{"compound": "hexagonal MgMn6In2Ga2Sn2", "space_group": "P6/mmm", "method": "DFT-r2SCAN", "maximum atomic magnetic moment μ_max [μ_B]": 3.70, "magnetisation μ0M [T]": 0.00, "abs(P(EF)) [%]": 0.0, "energetic preference for ferromagnetism over the lowest-lying alternative ordering [meV per magnetic atom]": -34.1}
{"compound": "monoclinic AgOCN", "space_group": "P2_1/m", "method": "DFT-r2SCAN", "heat of formation [eV atom⁻¹]": -0.28, "experimental value": "formation enthalpy = -88.3 kJ/mol, or -0.229 eV/atom (298.15 K)"}